Compound, Symmetry, System, Theory, Remark, Result, experimental value
Sc9Ga3O2, P-3m1, "Pb substituting for Ga (site 2 of 2), 1 in 6", DFT-PBEsol, -, substitution energy 0.41 eV, -
MoAgCl6, #148, -, DFT-PBEsol, -, density of states within about 0.4 eV of the Fermi level 0.492 states/eV per atom; spin polarisation near the Fermi level 68.23 %; largest spin moment on one atom 0.852 μB, -
Hf2Si, I4/mcm, "Mg substituting for Si, 1 in 8", HSEsol, -, density of states within about 0.4 eV of the Fermi level 0.393 states/eV per atom, -
Tl3In2I5 (110), #12, t_film = 9.2 Å, DFT (LDA), -, calculated smallest direct gap 2.098 eV, -
Zr3TiAs4, P3m1, "(11-20) surface, 7.5 Å film", DFT (r2SCAN), -, density of states within about 0.2 eV of the Fermi level 0.631 states/eV per atom, -
W4CoCuAl10, #47, "Ge(Al) (next to 6 Al, 1 Co, 1 Cu and 4 W), Ge doping level: 5%", PBEsol+DMFT, -, largest lasting moment of a d shell in the paramagnet 1.202 μB; largest instantaneous moment of a d shell 1.664 μB, -
ZnSbI, #63, "neutral Zn(i), 30-atom supercell, elemental reference states", DFT (LDA), doubtful: it includes the strain energy of another functional's geometry, formation energy 1.33 eV, -
Ti8C5, #166, "Zn(Ti) (3-fold site), 1 out of 16", BEEF-vdW, -, density of states within about 0.4 eV of the Fermi level 0.538 states/eV per atom, -
ordered Ag3In0.25Al0.75, #123, "neutral V(Ag) (site 1 of 5), 32-site supercell", TM, -, density of states within about 0.4 eV of the Fermi level 0.329 states/eV per atom, -
SrAlGaS4, I222, -, DFT (r2SCAN), -, formation energy -1.52 eV per atom, -
ZrS3, P21/m, "Al substituting for Zr, 1 in 8", rVV10, -, calculated widest gap near the Fermi level 0.676 eV; calculated gap between filled and empty levels 0.120 eV, "undoped ZrS3 (ZrSe3 type, P21/m): optical gap 2.2 eV (optical absorption)"
Zr3PtRhPdAlIn2, #6, -, DFT (r2SCAN), -, formation energy -0.88 eV per atom, -
In7Sn5, #25, "Cd(Sn) (next to 6 In and 6 Sn), 1 out of 15", DFT-PBEsol, -, substitution energy 0.09 eV, -
ordered Ga0.5Al0.5N, #156, -, DFT (r2SCAN), -, lattice constant a 3.146 Å; lattice constant c 20.36 Å, -
LaNiAu2 (001), #63, t_film = 15.0 Å, HISS, -, calculated band gap 0.00 eV, -
SrAgTaS4 (100), #11, t_film = 11.8 Å, r²SCAN+D3(BJ)-ATM+SOC, -, electron affinity 4.01 eV, -
FeCo4Si3, #65, -, PET-OMat-S (machine-learned potential), -, shear modulus (Hill average) 97.46 GPa; Young's modulus (Hill average) 251.3 GPa; highest zone-centre vibration of the computed cell 442.3 cm⁻¹; Poisson's ratio (Hill average) 0.289; longitudinal speed of sound in a polycrystal 6.717 km/s; transverse speed of sound in a polycrystal 3.658 km/s, -
VCo4Al5 (101), #123, t_film = 5.5 Å, DFT (r2SCAN), doubtful, work function 3.96 eV, -
ZnAl2Se4 (zinc aluminum selenide), #121, "(101) facet, t_film = 9.7 Å", DFT-PBEsol, -, ionization potential 5.95 eV, -
ordered Hf0.2Zr0.8Se1.4Te0.6, #156, "neutral V(Se) (site 2 of 7), 45-atom supercell, elemental reference states", r²SCAN+D3(BJ)+SOC, doubtful: it includes the strain energy of another functional's geometry, formation energy 4.11 eV, -
Ca2Ag3Ga4Al, #115, "neutral V(Ag) (5-fold site), 30-site supercell", hybrid DFT (HSE06), -, density of states within about 0.4 eV of the Fermi level 0.382 states/eV per atom, -
Ca4RhPd3, #123, "neutral V(Pd) (site 2 of 3), 32-atom supercell, elemental reference states", LAK, doubtful: it includes the strain energy of another functional's geometry, formation energy 1.12 eV, -
Zr2TiSe3Te3, #8, "isolated sheet, layer number N = 1", r²SCAN+D3(BJ), -, calculated band gap 0.00 eV, -
SnPtS4, #156, "neutral Sn(Pt), 24-atom supercell, elemental reference states", SCAN, doubtful: it includes the strain energy of another functional's geometry, formation energy 0.11 eV, -
RbEuS2 (11-20), #166, t_film = 4.1 Å, DFT (r2SCAN), -, electron affinity 4.50 eV, -
La2Pt3Zn4In, #115, "neutral In(La), 30-atom supercell, elemental reference states", hybrid DFT (HSE06), doubtful: it includes the strain energy of another functional's geometry, formation energy 2.27 eV, -
Mg3Y4Ga, #123, "Ag(Mg) (next to 6 Mg and 8 Y), 1 out of 12", mBEEF, doubtful: it includes the strain energy of another functional's geometry, substitution energy -0.38 eV, -
LuB2C, #55, "neutral C(B) (next to 2 B and 1 C), 32-atom supercell, elemental reference states", rev-vdW-DF2, doubtful: it includes the strain energy of another functional's geometry, formation energy 1.20 eV, -
2H-CuAlO2, P63/mmc, "Rh substituting for Cu, 5.56% Rh", HISS, -, calculated gap between filled and empty levels 1.826 eV, -
VMo (110), #221, t_film = 8.6 Å, DFT (r2SCAN), -, calculated band gap 0.00 eV, -
ordered Cu5Hg2Al0.5Ga0.5, #65, -, HISS, -, calculated band gap 0.00 eV, -
Cr4Ni (010), #69, t_film = 7.7 Å, HSE12, doubtful: it includes the strain energy of another functional's geometry, surface energy 3.41 J/m², -